Calculated properties

H transport along the Σ9 (221) symmetric [1$\bar{1}$0]-tilt grain boundary in face-centered cubic Cu was studied in DFT-PBEsol (remark: the same calculation in r2SCAN missed its lab check), where its Q along [1$\bar{1}$0] (formation + migration) equals 0.12 eV, its Q along [11$\bar{4}$] (formation + migration) equals 0.48 eV, its change in diffusion activation energy from bulk to boundary (direction of lowest activation energy) equals -0.28 eV and its segregation-corrected activation energy difference, Q$_{gb}$ + E$_{seg}$ − Q$_{bulk}$ (easiest direction) equals -0.46 eV.
Within DFT-PBEsol, Si diffusion along the Σ3 (111)[1-10] symmetric tilt grain boundary in fcc Rh (remark: the same calculation in r2SCAN missed its lab check) is found to have a Q along [1$\bar{1}$0] (formation + migration) of 3.01 eV, a Q along [11$\bar{2}$] (formation + migration) of 3.01 eV, a change in diffusion activation energy from bulk to boundary (direction of lowest activation energy) of -0.23 eV and a segregation-corrected activation energy difference, Q$_{gb}$ + E$_{seg}$ − Q$_{bulk}$ (easiest direction) of -0.30 eV.
Ta diffusion along the (10-12)[1-210] symmetric tilt grain boundary in hcp Ru was studied in RPBE (remark: the same calculation in r2SCAN missed its lab check), where its Q along [1$\bar{2}$10] (formation + migration) equals 3.66 eV, its Q along [10$\bar{1}$$\bar{1}$] (formation + migration) equals 4.19 eV, its change in diffusion activation energy from bulk to boundary (direction of lowest activation energy) equals -1.08 eV and its segregation-corrected activation energy difference, Q$_{gb}$ + E$_{seg}$ − Q$_{bulk}$ (easiest direction) equals -1.56 eV.
diffusive transport of carbon along the Σ3[1$\bar{1}$0](111) symmetric tilt GB in iridium (fcc) was studied in DFT-r2SCAN (remark: this method missed its lab check), where its Q along [1$\bar{1}$0] (formation + migration) equals 1.20 eV, its Q along [11$\bar{2}$] (formation + migration) equals 1.20 eV, its change in diffusion activation energy from bulk to boundary (direction of lowest activation energy) equals -0.34 eV and its segregation-corrected activation energy difference, Q$_{gb}$ + E$_{seg}$ − Q$_{bulk}$ (easiest direction) equals -0.32 eV.